MgCdTe2 (space group P3m1) was studied in r²SCAN+rVV10, where its average partial charge on magnesium by Bader partitioning equals 1.62 e, its average partial charge on cadmium by Bader partitioning equals 0.61 e and its average partial charge on tellurium by Bader partitioning equals -1.12 e.
Within HSE06, scheelite-type cesium pertechnetate (space group I4$_{1}$/a, #88) is found to have a theoretical direct gap E$_{g}$^dir of 5.11 eV and a theoretical E$_{g}$ (with SOC) of 5.07 eV.
K$_{3}$NdP$_{2}$O$_{8}$ (space group P2$_{1}$/m, #11) was studied in r²SCAN shifted to the HSE06 gap, where its principal refractive index at 589 nm (22° from a) equals 1.65, its refractive index at 589 nm for light polarized along b equals 1.66 and its refractive index (589 nm, 23° from c) equals 1.67.
Within HSE06, NbO(PO4) (space group P4/n) is found to have a theoretical direct gap E$_{g}$^dir of 5.20 eV and a theoretical E$_{g}$ (with SOC) of 4.97 eV.
C$_{10}$H$_{18}$O$_{4}$S$_{2}$ (space group P2$_{1}$/c, #14) was studied in r²SCAN+rVV10, where its energy above the convex hull equals 224 meV per atom, its cohesive energy E$_{c}$ equals 4.27 eV/atom and its mass density equals 1.42 g/cm^3.
Sr$_{3}$Se$_{3}$O$_{8}$Cl$_{2}$ (space group Pnma, #62) was studied in r2SCAN, where its average partial charge on strontium by Bader partitioning equals 1.69 e, its average partial charge on selenium by Bader partitioning equals 2.05 e, its average partial charge on chlorine by Bader partitioning equals -0.81 e and its average partial charge on oxygen by Bader partitioning equals -1.20 e.
Within r2SCAN, BiLi$_{5}$O$_{5}$ (space group C2/m, #12) is found to have a stiffness coefficient c$_{46}$ of 7.7 GPa.
InSbF$_{6}$ (space group C2/m, #12) was studied in r2SCAN, where its nearest-neighbour In–F distance equals 2.08 Å and its nearest-neighbour Sb–F distance equals 2.19 Å.